DFT results

According to r2SCAN+D3(BJ), WMo2ReS8 (Cm, #8) has a shortest Re–X distance (X in the first shell) of 2.362 Å and a maximum first-shell bond length around rhenium of 2.402 Å.
At the PBE+D3(BJ) level, Re4S5Se3 (Pm, #6) shows a shortest Re–X distance (X in the first shell) of 2.362 Å and a maximum first-shell bond length around rhenium of 3.052 Å.
At the PBE+D3(BJ) level, W2MoReTe8 (Pm) shows a shortest Re–X distance (X in the first shell) of 2.676 Å and a maximum first-shell bond length around rhenium of 2.892 Å.